{"formula": "Ca2MnI6", "sg": "#162", "xc": "CAM-B3LYP", "calculated band gap [eV]": 6.81}